First-principles data

monoclinic Y4AsP2Se [P2/m], substitutional Te on the Se site, 1-in-4 replacement | DFT (r2SCAN) | substitution energy E_sub 1.27 eV
WIr2In [P4/mmm], Pb substituting for In, 1 in 8 | DFT (PBEsol) | substitution energy E_sub 1.59 eV